Computed values

1. amorphous Si94Li6 oxide: r2SCAN meta-GGA (remark: a learned potential made the glass) static dielectric constant 3.97
2. Zr₀.₈₈La₀.₁₂O₁.₉₄ glass: r²SCAN with HSE06's shift (remark: a learned potential made the glass) calculated band gap energy by the Tauc method 5.15 eV, refractive index at 633 nm 2.167
3. As₀.₁₉Se₀.₈₁ glass: r²SCAN+rVV10 (remark: a learned potential made the glass) gravimetric density 4.334 g/cm3, Young's modulus 13.3 GPa, average coordination number 2.20, bond length (mean) 2.393 Å, formation energy relative to the pure elements 0.0309 eV/atom
4. Ba₀.₄Al₀.₃₅Si₀.₂₅O₁.₄₂₅ glass: r²SCAN with HSE06's shift (remark: a learned potential made the glass) calculated band gap energy by the Tauc method 5.58 eV, refractive index at 633 nm 1.676
5. Ta₀.₆₁Hf₀.₂₁Si₀.₁₈O₂.₃₀₅ glass: r2SCAN meta-GGA (remark: a learned potential made the glass) static dielectric constant 14.0
6. amorphous Ta81Ge14Ti5 oxide: r²SCAN+rVV10 (remark: a learned potential made the glass) gravimetric density 6.707 g/cm3, Young's modulus 79.3 GPa, average cation coordination 5.29, bond length (mean) 1.920 Å, formation energy relative to the pure elements -2.87 eV/atom
7. magnesium silicon tantalum oxynitride glass (Si/(Mg+Si+Ta) = 0.37, Ta/(Mg+Si+Ta) = 0.09, N/(N+O) = 0.4): HSE06 hybrid DFT (remark: a learned potential made the glass) calculated E_g (with band tails) 3.96 eV
8. amorphous Al55Lu26Sr19 oxide: r2SCAN meta-GGA (remark: a learned potential made the glass) static dielectric constant 9.70
9. Ta₀.₇Al₀.₃O₂.₂ glass: r2SCAN meta-GGA (remark: a learned potential made the glass) static dielectric constant 13.2
10. Si₀.₃Te₀.₅₅Se₀.₁₅ glass: r²SCAN with HSE06's shift (remark: a learned potential made the glass) refractive index at 1550 nm 2.819
11. Nb₀.₇₈La₀.₂₂O₂.₂₈ glass: r²SCAN+rVV10 (remark: a learned potential made the glass) gravimetric density 4.943 g/cm3, Young's modulus 82.4 GPa, average cation coordination 6.17, bond length (mean) 2.122 Å, formation energy relative to the pure elements -3.08 eV/atom
12. amorphous Hf52Ba48 oxide: r²SCAN with HSE06's shift (remark: a learned potential made the glass) calculated band gap energy by the Tauc method 5.06 eV, refractive index at 633 nm 1.919
13. Sn₀.₃₃In₀.₃Zn₀.₂₆Ga₀.₁₁O₁.₅₃₅ glass: r2SCAN meta-GGA (remark: a learned potential made the glass) static dielectric constant 15.4
14. Hf₀.₅₅Al₀.₂₅Si₀.₂O₁.₈₇₅ glass: r2SCAN meta-GGA (remark: a learned potential made the glass) static dielectric constant 13.2
15. Zn₀.₅₂In₀.₂₉Si₀.₁₉O₁.₃₃₅ glass: r²SCAN with HSE06's shift (remark: a learned potential made the glass) refractive index at 633 nm 1.936
16. Si-H glass (37 at.% H, balance Si, 1.683 g/cm3): r²SCAN+rVV10 (remark: a learned potential made the glass) Young's modulus 43.3 GPa, average coordination number 3.98, bond length (mean) 2.358 Å, formation energy relative to the pure elements 0.183 eV/atom, scalar pressure -0.77 GPa
17. Si₀.₆₇P₀.₁₇Li₀.₁₆O₁.₈₄₅ glass: r²SCAN+rVV10 (remark: a learned potential made the glass) gravimetric density 2.232 g/cm3, Young's modulus 53.6 GPa, average cation coordination 3.97, bond length (mean) 1.657 Å, formation energy relative to the pure elements -2.79 eV/atom
18. As₀.₂₄Sb₀.₀₆Se₀.₇ glass: r²SCAN+D3 (remark: a learned potential made the glass) energy of formation (E_form) -0.0168 eV/atom
19. Ge₀.₁₁Si₀.₂₅Te₀.₆₄ glass: r²SCAN with HSE06's shift (remark: a learned potential made the glass) refractive index at 1550 nm 3.385
20. In₀.₀₈As₀.₄₉Se₀.₄₃ glass: r2SCAN meta-GGA (remark: a learned potential made the glass) static dielectric constant 14.5
21. Si₀.₅₃Zn₀.₁₈B₀.₁₆Al₀.₁₃O₁.₆₇₅ glass: r²SCAN+rVV10 (remark: a learned potential made the glass) gravimetric density 2.629 g/cm3, Young's modulus 59.0 GPa, average cation coordination 3.92, bond length (mean) 1.690 Å, formation energy relative to the pure elements -2.72 eV/atom
22. Si₀.₁₃Sb₀.₂Te₀.₃₅Se₀.₃₂ glass: r²SCAN with HSE06's shift (remark: a learned potential made the glass) refractive index at 1550 nm 3.355
23. amorphous Ta50Hf28Al22 oxide: r²SCAN+rVV10 (remark: a learned potential made the glass) gravimetric density 7.487 g/cm3, Young's modulus 125 GPa, average cation coordination 5.68, bond length (mean) 1.990 Å, formation energy relative to the pure elements -3.25 eV/atom
24. Ge₀.₃₅Sb₀.₁₆Te₀.₄₉ glass: r²SCAN with HSE06's shift (remark: a learned potential made the glass) refractive index at 1550 nm 5.212
25. aluminum silicon oxynitride glass (Si/(Al+Si) = 0.39, N/(N+O) = 0.32): HSE06 hybrid DFT (remark: a learned potential made the glass) calculated E_g (with band tails) 4.40 eV
26. amorphous Hf62La28Al10 oxide: r²SCAN+rVV10 (remark: a learned potential made the glass) gravimetric density 8.040 g/cm3, Young's modulus 123 GPa, average cation coordination 6.39, bond length (mean) 2.211 Å, formation energy relative to the pure elements -3.71 eV/atom
27. silicon magnesium boron oxynitride glass (Mg/(Si+Mg+B) = 0.3, B/(Si+Mg+B) = 0.16, N/(N+O) = 0.44): r²SCAN with HSE06's shift (remark: a learned potential made the glass) calculated band gap energy by the Tauc method 5.09 eV, refractive index at 633 nm 1.741
28. Zr₀.₆₄Hf₀.₁₆Y₀.₁₅Ti₀.₀₅O₁.₉₂₅ glass: r²SCAN+rVV10 (remark: a learned potential made the glass) gravimetric density 6.037 g/cm3, Young's modulus 132 GPa, average cation coordination 6.52, bond length (mean) 2.147 Å, formation energy relative to the pure elements -3.70 eV/atom
29. amorphous As29Ag22Ge19Se30: r²SCAN+rVV10 (remark: a learned potential made the glass) gravimetric density 5.807 g/cm3, Young's modulus 35.2 GPa, average coordination number 3.97, bond length (mean) 2.595 Å, formation energy relative to the pure elements -0.0144 eV/atom
30. Ge₀.₄₈Se₀.₀₅S₀.₄₇ glass: r2SCAN meta-GGA (remark: a learned potential made the glass) static dielectric constant 16.6
31. amorphous Al56Hf44 oxynitride with 50% N: r²SCAN+rVV10 (remark: a learned potential made the glass) gravimetric density 6.571 g/cm3, Young's modulus 164 GPa, average cation coordination 4.84, bond length (mean) 1.989 Å, formation energy relative to the pure elements -2.42 eV/atom
32. Si₀.₃₅Te₀.₄₈Se₀.₁₇ glass: r²SCAN+rVV10 (remark: a learned potential made the glass) gravimetric density 4.028 g/cm3, Young's modulus 15.0 GPa, average coordination number 2.72, bond length (mean) 2.470 Å, formation energy relative to the pure elements -0.0895 eV/atom